Simulation summary

Formula  Space group  System  Theory  Remark  Result
Mg₃Sr₃Ca₅Ba  Cmm2, orthorhombic  -  DFT-PBEsol  -  electronic density of states near the Fermi level (within about 0.4 eV) 1.133 states/eV per atom; Voigt–Reuss–Hill shear modulus 9.71 GPa; Hill-averaged Young's modulus 24.54 GPa; max. Γ phonon freq. (computed cell) 188.0 cm-1; energy relative to the composition-weighted average of Ba₂SrMg and Ca₂SrMg in their P4/mmm forms 3.973 meV per atom; ν_VRH 0.263
WCr5  Cmmm  -  optB88-vdW  doubtful: the run may have ended in a false, metastable or unconverged electronic or spin state  electronic density of states near the Fermi level (within about 0.4 eV) 0.939 states/eV per atom; largest atomic spin magnetic moment 0.000 Bohr magnetons
Mo₃AsP₂  P6̄2c, hexagonal  -  rev-vdW-DF2  -  electronic density of states near the Fermi level (within about 0.4 eV) 0.434 states/eV per atom; energy relative to the composition-weighted average of MoP and MoAs in their P6̄m2 forms 20.67 meV per atom
Bi₃Ga₄Sb  P4̄3m, cubic  -  DFT (LDA)  -  electronic density of states near the Fermi level (within about 0.4 eV) 0.084 states/eV per atom; energy relative to the composition-weighted average of GaSb and GaBi in their F4̄3m forms 4.706 meV per atom
ZnSi  Pnma, orthorhombic  constrained to the MgSi lattice  vdW-DF-cx  -  electronic density of states near the Fermi level (within about 0.4 eV) 0.302 states/eV per atom
ZrTi3Te8  R-3m  -1.5% uniaxial strain along [1-100], other dimensions held  HSE06+D3(BJ)  -  electronic density of states near the Fermi level (within about 0.4 eV) 0.249 states/eV per atom
La₃PSeS  C2, monoclinic  -  DFT-HSE06  -  electronic density of states near the Fermi level (within about 0.4 eV) 0.367 states/eV per atom; max. Γ phonon freq. (computed cell) 275.0 cm-1
Pt₂Zr₂Se₇Te  P3m1, trigonal  uniaxial [11̄00] strain of +1.5%, laterally clamped  rVV10  -  electronic density of states near the Fermi level (within about 0.4 eV) 0.312 states/eV per atom; strain energy 2.034 meV per atom; uniaxial stress (tension positive) 1.730 GPa
Au₂CaBaP₂  C2/m, monoclinic  -  DFT-r2SCAN  -  electronic density of states near the Fermi level (within about 0.4 eV) 0.140 states/eV per atom; max. Γ phonon freq. (computed cell) 299.8 cm-1
Li5AgCu4  Cmmm  -  DFT-PBEsol  -  electronic density of states near the Fermi level (within about 0.4 eV) 0.321 states/eV per atom; max. Γ phonon freq. (computed cell) 448.9 cm-1
Pb₃CdSe₄  Pm3̄m, cubic  -  DFT (LDA)  -  electronic density of states near the Fermi level (within about 0.4 eV) 0.186 states/eV per atom
YZr2Rh2Pt  I4/mmm  -  DFT-PBEsol  -  electronic density of states near the Fermi level (within about 0.4 eV) 0.785 states/eV per atom; max. Γ phonon freq. (computed cell) 203.2 cm-1
AgAu₂Cu₂  C2/c, monoclinic  -  BEEF-vdW  -  electronic density of states near the Fermi level (within about 0.4 eV) 0.278 states/eV per atom; energy relative to the composition-weighted average of Au₄Ag and Cu₄Ag in their Immm forms -15.19 meV per atom
MgLaY  I4mm  +2.25% shear strain between [110] and [001]  HSE12  -  electronic density of states near the Fermi level (within about 0.4 eV) 0.910 states/eV per atom; strain energy 1.644 meV per atom; σ_shear 0.753 GPa
Ta₂As₃P  P1, triclinic  -  GAM  -  electronic density of states near the Fermi level (within about 0.4 eV) 0.159 states/eV per atom; energy relative to the composition-weighted average of TaP₂ and TaAs₂ in their C2/m forms 25.22 meV per atom
Zr3WO8  P1  -  DFT-r2SCAN  -  electronic density of states near the Fermi level (within about 0.4 eV) 0.367 states/eV per atom
4Hb-tantalum disulphide  -  -0.5% biaxial strain parallel to (0001)  HSEsol  -  electronic density of states near the Fermi level (within about 0.4 eV) 0.426 states/eV per atom
AlZr₅  Cmmm, orthorhombic  -  r2SCAN+rVV10  -  electronic density of states near the Fermi level (within about 0.4 eV) 1.020 states/eV per atom
PdNiV₄  P2/m, monoclinic  -  DFT (LDA)  -  electronic density of states near the Fermi level (within about 0.4 eV) 1.061 states/eV per atom
Mo2PdIr5  Amm2  -  DFT-HSE06  -  electronic density of states near the Fermi level (within about 0.4 eV) 0.528 states/eV per atom; max. Γ phonon freq. (computed cell) 223.3 cm-1; energy relative to the composition-weighted average of MoIr₃ and MoPd₃ in their P63/mmc forms 57.70 meV per atom
FeNb₂Ta₂  I4/mmm, tetragonal  -  DFT-HSE06  -  electronic density of states near the Fermi level (within about 0.4 eV) 0.759 states/eV per atom; spin polarization near the Fermi level -4.90 %; largest atomic spin magnetic moment 2.509 Bohr magnetons
GaSrSi  P6̄m2, hexagonal  -  DFT-HSE06  -  electronic density of states near the Fermi level (within about 0.4 eV) 0.302 states/eV per atom
MnAg2AuS4  I-42m  -  DFT-HSE06  -  electronic density of states near the Fermi level (within about 0.4 eV) 0.401 states/eV per atom; spin polarization near the Fermi level 56.82 %; max. Γ phonon freq. (computed cell) 326.6 cm-1; largest atomic spin magnetic moment 3.842 Bohr magnetons
AgLuYO₂  I4mm, tetragonal  -  DFT-HSE06  -  electronic density of states near the Fermi level (within about 0.4 eV) 0.153 states/eV per atom; max. Γ phonon freq. (computed cell) 607.8 cm-1; energy relative to the composition-weighted average of Y₂AgO₂ and Lu₂AgO₂ in their I4/mmm forms 1.702 meV per atom